Simulation summary

Calculations on HgMg3Te4 (P-43m) with MACE-MPA-0 (machine-learned potential) yield a volume of 35.3 Å³/atom.